DFT results

ScGaMgO4 (R3m, #160), (10-10) plane strained biaxially by +4.5%, remaining dimensions unchanged; PET-MAD-S 1.6 (machine-learned potential); total energy per atom referenced to zero strain: 48.09 meV/atom; mean in-plane stress (negative in compression): 13.90 GPa